Simulation summary

Crystal & System & Theory & Number of nitrogen vacancies remaining & Number of silicon vacancies remaining & Number of displaced atoms remaining (interstitial, off-site or antisite) & Number of atoms that replaced another atom of the same element & Final PKA distance d$_{final}$ from its starting site [Å] \\
\hline
Si$_3$N$_4$ & N PKA, β-Si3N4 structure, off the threefold axes, bonded to 3 Si, 182-atom cell at 0 K, kicked along [-0.5 1 -0.5 -0.02], 62° from pointing at a bonded neighbour, on a line that passes 0.0 Å from the N atom 4.8 Å ahead, one trajectory after a recoil of 29.7 eV & r²SCAN molecular dynamics & 1 & 0.00 & 2 & 0.00 & 2.5 \\